Calculated properties

Crystal  Space group  System  Method  E_vac − E_VBM [eV]
Ba3Zr2TiO9  P-3m1  (01-11) surface, ending in Zr2TiO6 over Ba3O3, from the bulk band edges  HSE06  6.72